Compound; Space group; Theory; Result
orthorhombic Mg5 Sc6 Zn1; Cmmm; DFT-r2SCAN; "worst-axis ρ0λ 18.4 ×10⁻¹⁶ Ω m²; transport spin polarization 2 %"
Au5In2Ga; P1; DFT-r2SCAN; worst-axis ρ0λ 14.7 ×10⁻¹⁶ Ω m²
Sc6As2PS3; C2/m; DFT-r2SCAN; worst-axis ρ0λ 18.4 ×10⁻¹⁶ Ω m²
tetragonal Mg1 Pt5 Zn4; P4/mmm; DFT-r2SCAN; worst-axis ρ0λ 13.6 ×10⁻¹⁶ Ω m²
YNi2Rh3; P6/mmm; DFT-r2SCAN; worst-axis ρ0λ 8.64 ×10⁻¹⁶ Ω m²
tetragonal Ge1 Si1 V2 Zr2; P4mm; DFT-r2SCAN; worst-axis ρ0λ 44.6 ×10⁻¹⁶ Ω m²
tetragonal Hf1 Pd2 Sc1; P4/mmm; DFT-r2SCAN; worst-axis ρ0λ 7.83 ×10⁻¹⁶ Ω m²
tetragonal Au4 Mg1 Sr2 Zn3; P-4m2; DFT-r2SCAN; worst-axis ρ0λ 21.4 ×10⁻¹⁶ Ω m²
tetragonal Ce1 Cu2 Si2; I4/mmm; DFT-r2SCAN; worst-axis ρ0λ 29.1 ×10⁻¹⁶ Ω m²
tetragonal Ge1 Si2 Ta5; I4/mcm; DFT-r2SCAN; worst-axis ρ0λ 17.4 ×10⁻¹⁶ Ω m²
tetragonal Cu1 Ni5 Ti2; I4/mmm; DFT-r2SCAN; worst-axis ρ0λ 13.4 ×10⁻¹⁶ Ω m²
rhombohedral P1 Sc1 Te1 Y1; R3m; DFT-r2SCAN; worst-axis ρ0λ 76.1 ×10⁻¹⁶ Ω m²
rhombohedral F12 I1 Na6; R-3; DFT-r2SCAN; "worst-axis ρ0λ 933 ×10⁻¹⁶ Ω m²; transport spin polarization -99 %"
rhombohedral Ca3 S8 Sc3 Zn1; R-3m; DFT-r2SCAN; worst-axis ρ0λ 40.6 ×10⁻¹⁶ Ω m²
rhombohedral Ca1 La2 Ni9; R3m; DFT-r2SCAN; "worst-axis ρ0λ 25.5 ×10⁻¹⁶ Ω m²; transport spin polarization 2 %"
orthorhombic Al5 La2 Pt3; Ibam; DFT-r2SCAN; worst-axis ρ0λ 41.7 ×10⁻¹⁶ Ω m²
CaLa3Au4; I4/mmm; DFT-r2SCAN; worst-axis ρ0λ 15.3 ×10⁻¹⁶ Ω m²
orthorhombic Cr1 Fe1 Si1; Cmmm; DFT-r2SCAN; worst-axis ρ0λ 83.8 ×10⁻¹⁶ Ω m²
orthorhombic B2 La1 Os2; Fddd; DFT-r2SCAN; worst-axis ρ0λ 42.9 ×10⁻¹⁶ Ω m²
orthorhombic N4 O1 Sc5; Immm; DFT-r2SCAN; worst-axis ρ0λ 27.6 ×10⁻¹⁶ Ω m²
orthorhombic Cr1 Mo2 V3; Cmmm; DFT-r2SCAN; worst-axis ρ0λ 12.7 ×10⁻¹⁶ Ω m²
orthorhombic As1 S2 Sn1 Y4; Imma; DFT-r2SCAN; worst-axis ρ0λ 26.9 ×10⁻¹⁶ Ω m²
monoclinic La6 Rh1 Se5; C2/m; r²SCAN+rVV10; worst-axis ρ0λ 39.1 ×10⁻¹⁶ Ω m²
monoclinic Ga2 Mg1 Rh1; P2_1/c; DFT-r2SCAN; worst-axis ρ0λ 48.5 ×10⁻¹⁶ Ω m²